Simulation summary

We ran DFT (PBEsol) on Nb2IrCu (space group P4/mmm) and found that its resistivity–mean free path product in the basal plane is 5.740 10⁻¹⁶ Ω m², its ρ_0 × λ (∥ c) is 9.891 10⁻¹⁶ Ω m², its Hill-averaged Poisson ratio is 0.348, its polycrystalline longitudinal sound velocity is 5.082 km/s, its aggregate shear-wave velocity V_S is 2.456 km/s and its elastic Debye temperature θ_D is 332.1 K.